DFT results

LDA predicts that Ti2CS2 (I4/mmm) (at 2 GPa) (remark: doubtful) has a density of states within about 0.2 eV of the Fermi level of 0.285 states/eV per atom. PBEsol predicts that Mo5As4 (I4/m) has a density of states within about 0.2 eV of the Fermi level of 0.468 states/eV per atom. vdW-DF-C09 gives Ir2PtRuSi4 (Pm) a density of states within about 0.2 eV of the Fermi level of 0.339 states/eV per atom. MS2 gives TaVC2 (P-6m2) a density of states within about 0.2 eV of the Fermi level of 0.463 states/eV per atom. LDA predicts that rhombohedral ordered In₀.₅Ga₀.₅Bi (R3m, no. 160) has a density of states within about 0.2 eV of the Fermi level of 0.112 states/eV per atom. LDA gives LiPdSn2 (Fm-3m) a density of states within about 0.2 eV of the Fermi level of 0.442 states/eV per atom and a mean Fermi velocity of 7.854 10⁵ m/s. r2SCAN gives tetragonal AgGaSeTe (P4mm, no. 99) (using the NaGaSeTe cell parameters) a density of states within about 0.2 eV of the Fermi level of 0.351 states/eV per atom and a mean Fermi velocity of 7.310 10⁵ m/s. LDA gives rhombohedral Ti₅CN₄ (R3̄m, no. 166) a density of states within about 0.2 eV of the Fermi level of 0.376 states/eV per atom.